PbI₂, nanosheet
functional: HSEsol
calculated smallest valence-to-conduction band gap at the same k-point: 3.534 eV

ordered SrBr₁.₅I₀.₅ in #187
functional: PET-OMAD-S+D3(BJ) (machine-learned potential)
remark: without LO-TO splitting
highest Γ-point phonon frequency: 188 cm⁻¹

Hg₅Sn in #155
functional: optB88-vdW
electronic DOS in a window of about ±0.2 eV centered on the Fermi energy: 0.315 states/eV per atom

GaTe, nanosheet, in-plane strain: +1%, biaxial
functional: DFT-LDA
calculated smallest valence-to-conduction band gap at the same k-point: 1.528 eV